Computed values

[MACE-MPA-0 (machine-learned potential)] MoTa2Si2 (P4/mbm): Voigt–Reuss–Hill shear modulus = 119.5 GPa, VRH Young's modulus = 307.8 GPa, single-crystal elastic constant C11 = 394.4 GPa, single-crystal elastic constant C12 = 188.7 GPa, single-crystal elastic constant C13 = 175.4 GPa, single-crystal elastic constant C33 = 321.3 GPa
[SevenNet-l3i5 (machine-learned potential)] PtCo2Fe3 (P-3m1): Voigt–Reuss–Hill shear modulus = 41.27 GPa, VRH Young's modulus = 116.8 GPa, single-crystal elastic constant C11 = 388.4 GPa, single-crystal elastic constant C12 = 180.8 GPa, single-crystal elastic constant C13 = 145.9 GPa, single-crystal elastic constant C33 = 361.6 GPa
[hybrid DFT (HSE06)] AlSiO3 (P-31m): Voigt–Reuss–Hill shear modulus = 97.15 GPa, VRH Young's modulus = 244.2 GPa, single-crystal elastic constant C11 = 384.2 GPa, single-crystal elastic constant C12 = 101.1 GPa, single-crystal elastic constant C13 = 76.46 GPa, single-crystal elastic constant C33 = 261.0 GPa
[PET-OMat-S (machine-learned potential)] Ga3PdSc2 (P63/mmc): Voigt–Reuss–Hill shear modulus = 51.45 GPa, VRH Young's modulus = 130.9 GPa, single-crystal elastic constant C11 = 157.5 GPa, single-crystal elastic constant C12 = 59.88 GPa, single-crystal elastic constant C13 = 63.07 GPa, single-crystal elastic constant C33 = 177.7 GPa
[DFT (r2SCAN)] MgGaAlSeS2Te (P1): Voigt–Reuss–Hill shear modulus = 21.47 GPa, VRH Young's modulus = 54.66 GPa, enthalpy of mixing ΔH_mix from the P1 end members MgGaAlSe3Te and MgGaAlS3Te = 2.078 meV per atom, ν_VRH = 0.273, longitudinal sound velocity vl (polycrystalline) = 4.343 km/s, aggregate shear-wave velocity VS = 2.428 km/s
[PET-OMat-S (machine-learned potential)] W2Ga2Al7 (C2/m): Voigt–Reuss–Hill shear modulus = 46.84 GPa, VRH Young's modulus = 123.1 GPa, ν_VRH = 0.314, longitudinal sound velocity vl (polycrystalline) = 5.178 km/s, aggregate shear-wave velocity VS = 2.698 km/s, ΘD (elastic) = 354.3 K
[PET-MAD-S 1.6 (machine-learned potential)] Zn4HgSeTe4 (Cm): Voigt–Reuss–Hill shear modulus = 22.51 GPa, VRH Young's modulus = 58.18 GPa, ν_VRH = 0.292, longitudinal sound velocity vl (polycrystalline) = 3.539 km/s, aggregate shear-wave velocity VS = 1.917 km/s, ΘD (elastic) = 208.5 K
[MACE-MPA-0 (machine-learned potential)] Al4Ni2IrRu (R-3m): Voigt–Reuss–Hill shear modulus = 72.31 GPa, VRH Young's modulus = 193.4 GPa, single-crystal elastic constant C11 = 325.3 GPa, single-crystal elastic constant C12 = 148.2 GPa, single-crystal elastic constant C13 = 121.4 GPa, single-crystal elastic constant C33 = 349.8 GPa
[SevenNet-l3i5+D3(BJ) (machine-learned potential)] CoAgCs2I4Cl2 (C2/m): Voigt–Reuss–Hill shear modulus = 6.04 GPa, VRH Young's modulus = 15.85 GPa, Γ-point frequency of the computational cell's topmost phonon branch = 200.1 cm^-1, enthalpy of mixing ΔH_mix from the P-3m1 end members Cs2AgCoCl6 and Cs2AgCoI6 = 5.157 meV per atom, ν_VRH = 0.313, longitudinal sound velocity vl (polycrystalline) = 2.135 km/s
[Stillinger-Weber (force field)] Hg2Cd8TeS3Se6 (Pm): Voigt–Reuss–Hill shear modulus = 29.06 GPa, VRH Young's modulus = 73.91 GPa, Γ-point frequency of the computational cell's topmost phonon branch = 357.4 cm^-1, enthalpy of mixing ΔH_mix from the R3m end members Cd4HgS2Se3 and Cd4HgTe2Se3 = 4.165 meV per atom, ν_VRH = 0.272, longitudinal sound velocity vl (polycrystalline) = 3.917 km/s
[SevenNet-0 (machine-learned potential)] Ta3V2Mo3 (Immm): Voigt–Reuss–Hill shear modulus = 43.05 GPa, VRH Young's modulus = 121.0 GPa, ν_VRH = 0.406, longitudinal sound velocity vl (polycrystalline) = 4.770 km/s, aggregate shear-wave velocity VS = 1.900 km/s, ΘD (elastic) = 253.1 K
[MACE-MPA-0 (machine-learned potential)] Pt2TaSe3Te3 (Cm): Voigt–Reuss–Hill shear modulus = 13.78 GPa, VRH Young's modulus = 35.83 GPa, ν_VRH = 0.300, longitudinal sound velocity vl (polycrystalline) = 2.424 km/s, aggregate shear-wave velocity VS = 1.296 km/s, ΘD (elastic) = 144.1 K